Calculated properties

amorphous 1:3:2 indium-gallium-zinc oxide, Ga atom (bonded to 4 O; 3.73 Å from the defect) at interstitial H (charge -1; as H on metal; nearest metals Zn at 1.7 Å, Zn at 2.1 Å, Ga at 2.5 Å, In at 3.2 Å and Zn at 3.4 Å)
functional: r2SCAN
remark: such values missed their lab check; a learned potential made the glass; usually not the lowest form at this charge
⁷¹Ga NMR quadrupolar coupling parameter C_Q: 20.0 MHz
asymmetry parameter η of the electric field gradient tensor: 0.86

amorphous InGaZnO4 (cooled at 270 K/ps), O atom (bonded to 2 In and 1 Ga; 3.09 Å from the defect) at an O vacancy (charge +2; the missing O was bonded to 2 In and 2 Zn; nearest metals In at 2.2 Å, In at 2.4 Å, Zn at 2.7 Å, Zn at 2.9 Å and Zn at 3.1 Å)
functional: LAK on r2SCAN geometries
remark: such values missed their lab check; a learned potential made the glass
C_Q(¹⁷O): 5.11 MHz

dissociative attachment (e + Mg(SH) → SH⁻ + Mg, gas phase)
functional: ωB97M-V//ωB97X-D3(BJ)
remark: not checked against measurements
thermodynamic threshold (T = 0 K): -0.44 eV

reaction Ru(EtCp)* + O* → Ru(cyclo[C(CHCH3)CHCHCHCH])* + OH* on Ru(0001)
functional: r2SCAN+rVV10//rev-vdW-DF2
remark: the same calculation in rev-vdW-DF2 missed its lab check; the barrier may be too low, as DFT didn't follow the whole path
energy barrier measured from the isolated adsorbed reactants: 1.64 eV

pristine RuAl (110) facet, Co atom (bonded to 3 C and N, and to 2 Al and Ru of the surface) of intact adsorbed Co(CO)3(NO), at a coverage of 1.00/nm²
functional: RPBE ΔSCF on r2SCAN+rVV10 geometries
remark: its lab check passed, but had no case like this; its calibration, in a metal, may not carry over; at best metastable, as a reacted form is lower; less sure for a transition metal in a compound
binding energy of the Co 2p3/2 photoemission line (zero at the Fermi level, calibrated using one measured line): 779.03 eV

bare alpha-Al2O3 (0001), C atom (in C3H9OSi; bonded to 3 H and O) of reacted SiMe3(OMe) (split into C3H9OSi (on Al and O) and CH3 (on Al)), at a coverage of 0.73/nm²
functional: HSE06 ΔSCF on r2SCAN+rVV10 geometries
remark: its lab check passed, but had no case like this; other products may be lower
C 1s BE (vs. E_vac of the adsorbate-free surface, one-point calibration to experiment): 292.28 eV

halite-structured Zn0.67Mg0.33O with a cation-site Na occupancy of 4.17% and compensating oxygen vacancies making up 2.08% of the O sublattice, stress-free, Zn30Mg16Na2O47 SQS supercell, one configuration
functional: HSE06 on r2SCAN+rVV10 geometries
remark: this method missed its lab check
computed energy band gap (counting any defect levels): 2.86 eV

a 3-atom Ag cluster on bare TiN(100), lowest heaped or upright form
functional: r2SCAN+rVV10
d_min(Ag-Ag) in the cluster: 2.61 Å
distance to the nearest surface N atom: 2.25 Å
net Bader charge of the cluster: -0.21 e
net spin magnetization of the cluster by Hirshfeld partitioning: 0.0 μB
adhesion energy of the cluster to the support, without cluster relaxation energy (positive = attractive): 2.48 eV